Simulation summary

Task: estimate the DFT (PBEsol) result for TaNb2MoS2 [No. 99].
Answer: net spin moment 0.00 Bohr magnetons per atom

Q: What does hybrid DFT (HSE06) give for SrMn3O4 [No. 10]?
A: The net spin moment is 0.62 Bohr magnetons per atom.

Task: estimate the DFT (PBEsol) result for GaNbN2 [No. 194].
Answer: net spin moment 0.00 Bohr magnetons per atom

Q: What does DFT (r2SCAN) give for W2ReC3 [No. 194]?
A: The net spin moment is 0.00 Bohr magnetons per atom.

Task: estimate the r²SCAN+rVV10 result for Ca2Pb [No. 62].
Answer: net spin moment 0.00 Bohr magnetons per atom

Task: estimate the r²SCAN+rVV10 result for Al5Se8 [R-3m].
Answer: net spin moment 0.00 Bohr magnetons per atom

Q: What does DFT (r2SCAN) give for Ag2ZrV5Te8 [No. 2]?
A: The net spin moment is 0.00 Bohr magnetons per atom.

Q: What does hybrid DFT (HSE06) give for LiSr3Y3Sn5O18 [No. 11]?
A: The net spin moment is 0.00 Bohr magnetons per atom.

Task: estimate the DFT (r2SCAN) result for W2OsN [No. 129].
Answer: net spin moment 0.00 Bohr magnetons per atom

Q: What does DFT (r2SCAN) give for Fe2ZnGa4Ge [Pnnm]?
A: The net spin moment is 0.00 Bohr magnetons per atom.

Q: What does hybrid DFT (HSE06) give for CaAl2TiN4 [R-3m]?
A: The net spin moment is 0.00 Bohr magnetons per atom.

Q: What does hybrid DFT (HSE06) give for ZnAl2GeN4 [No. 82]?
A: The net spin moment is 0.00 Bohr magnetons per atom.

Q: What does r²SCAN+rVV10 give for Ca2SnSiO4Br2 [No. 2]?
A: The net spin moment is 0.00 Bohr magnetons per atom.

Task: estimate the DFT (r2SCAN) result for LaBiAl2O6 [No. 146].
Answer: net spin moment 0.00 Bohr magnetons per atom

Q: What does DFT (r2SCAN) give for YRu2Ge2 [I4/mmm]?
A: The net spin moment is 0.00 Bohr magnetons per atom.

Task: estimate the DFT (r2SCAN) result for Na4Li8Sn3Sb [No. 221].
Answer: net spin moment 0.00 Bohr magnetons per atom

Task: estimate the r²SCAN+U result for NaBiFeTaO6 [No. 146].
Answer: net spin moment 0.00 Bohr magnetons per atom

Q: What does r²SCAN+rVV10 give for In7As5S3 [No. 8]?
A: The net spin moment is 0.00 Bohr magnetons per atom.

Task: estimate the r²SCAN+rVV10 result for Ba2RuC18H18Cl6 [P-3].
Answer: net spin moment 0.00 Bohr magnetons per atom

Q: What does HSEsol give for CsLiGa2S2Cl4 [P1]?
A: The net spin moment is 0.00 Bohr magnetons per atom.

Task: estimate the r²SCAN+rVV10 result for Cu3VSe4 [P-43m].
Answer: net spin moment 0.00 Bohr magnetons per atom

Task: estimate the DFT (r2SCAN) result for TaCuSi [No. 189].
Answer: net spin moment 0.00 Bohr magnetons per atom

Q: What does DFT (r2SCAN) give for Pd5Au7 [No. 65]?
A: The net spin moment is 0.00 Bohr magnetons per atom.

Q: What does r²SCAN+rVV10 give for Hf2As3 [No. 129]?
A: The net spin moment is 0.00 Bohr magnetons per atom.